{"compound": "C2TiW", "space_group": "R-3m, #166", "method": "r²SCAN", "ρ_calc [g cm⁻³]": 10.42, "crystal binding energy relative to isolated atoms [eV/atom]": 7.47, "density of states at the Fermi level [per eV per atom]": 0.29}